cubic Ni$_2$ScAl in #225
functional: RPBE + Boltzmann transport
remark: the same calculation in r2SCAN missed its lab check
electron mean free path λ at 295 K, from the ρλ product and the phonon-limited resistivity: 6.48 nm
λ$_e$ (current-weighted, T = 295 K): 6.99 nm

Cr3Si-type Mo$_3$Sn
functional: RPBE + Boltzmann transport
remark: the same calculation in r2SCAN missed its lab check
electron mean free path λ at 295 K, from the ρλ product and the phonon-limited resistivity: 5.09 nm
λ$_e$ (current-weighted, T = 295 K): 5.25 nm

α-moly disilicide in #139
functional: r2SCAN + Boltzmann transport
remark: this method missed its lab check
electron mean free path in the a direction at 295 K, as the ρλ product over the electron-phonon resistivity: 35.7 nm
electron mean free path in the c direction at 295 K, as the ρλ product over the electron-phonon resistivity: 41.1 nm
current-weighted electron MFP along a at 295 K: 38.0 nm
current-weighted electron mean free path along the c axis at 295 K: 42.1 nm

hexagonal Li$_5$Ni$_3$N$_3$ in #189
functional: RPBE + Boltzmann transport
remark: the same calculation in r2SCAN missed its lab check
electron mean free path in the a direction at 295 K, as the ρλ product over the electron-phonon resistivity: 37.5 nm
electron mean free path in the c direction at 295 K, as the ρλ product over the electron-phonon resistivity: 40.5 nm
current-weighted electron MFP along a at 295 K: 41.5 nm
current-weighted electron mean free path along the c axis at 295 K: 41.1 nm

L10 TiGa
functional: PBEsol + Boltzmann transport
remark: the same calculation in r2SCAN missed its lab check
electron mean free path in the a direction at 295 K, as the ρλ product over the electron-phonon resistivity: 6.93 nm
electron mean free path in the c direction at 295 K, as the ρλ product over the electron-phonon resistivity: 4.40 nm
current-weighted electron MFP along a at 295 K: 7.37 nm
current-weighted electron mean free path along the c axis at 295 K: 6.02 nm

epsilon-Cu3Sn in Pmmn, with the a axis shorter than b
functional: r2SCAN with spin–orbit coupling + Boltzmann transport
remark: the same calculation in r2SCAN missed its lab check
electron mean free path in the a direction at 295 K, as the ρλ product over the electron-phonon resistivity: 17.4 nm
electron mean free path λ along b at 295 K, from the ρλ product and the phonon-limited resistivity: 15.0 nm
electron mean free path in the c direction at 295 K, as the ρλ product over the electron-phonon resistivity: 14.6 nm
current-weighted electron MFP along a at 295 K: 18.3 nm
b-axis electron mean free path at 295 K (current-weighted average): 15.7 nm
current-weighted electron mean free path along the c axis at 295 K: 15.5 nm

L12 NbRu$_3$ in #221
functional: r2SCAN with spin–orbit coupling + Boltzmann transport
remark: the same calculation in r2SCAN missed its lab check; the mean free path is too short for Boltzmann transport to be reliable
electron mean free path λ at 295 K, from the ρλ product and the phonon-limited resistivity: 3.71 nm
λ$_e$ (current-weighted, T = 295 K): 4.88 nm

B20 PtAl in P213
functional: r2SCAN with spin–orbit coupling + Boltzmann transport
remark: the same calculation in r2SCAN missed its lab check
electron mean free path λ at 295 K, from the ρλ product and the phonon-limited resistivity: 13.5 nm
λ$_e$ (current-weighted, T = 295 K): 16.0 nm

cubic LiRuIn$_2$ in #225
functional: r2SCAN with spin–orbit coupling + Boltzmann transport
remark: the same calculation in r2SCAN missed its lab check
electron mean free path λ at 295 K, from the ρλ product and the phonon-limited resistivity: 8.53 nm
λ$_e$ (current-weighted, T = 295 K): 9.33 nm

cubic YMgCu$_4$ in #216
functional: r2SCAN + Boltzmann transport
remark: this method missed its lab check
electron mean free path λ at 295 K, from the ρλ product and the phonon-limited resistivity: 9.91 nm
λ$_e$ (current-weighted, T = 295 K): 10.7 nm

Heusler MgNi$_2$In
functional: r2SCAN with spin–orbit coupling + Boltzmann transport
remark: the same calculation in r2SCAN missed its lab check
electron mean free path λ at 295 K, from the ρλ product and the phonon-limited resistivity: 11.6 nm
λ$_e$ (current-weighted, T = 295 K): 15.4 nm

hexagonal Zr$_4$Al$_3$ in #191
functional: PBEsol + Boltzmann transport
remark: the same calculation in r2SCAN missed its lab check
electron mean free path in the a direction at 295 K, as the ρλ product over the electron-phonon resistivity: 5.69 nm
electron mean free path in the c direction at 295 K, as the ρλ product over the electron-phonon resistivity: 6.96 nm
current-weighted electron MFP along a at 295 K: 6.41 nm
current-weighted electron mean free path along the c axis at 295 K: 7.50 nm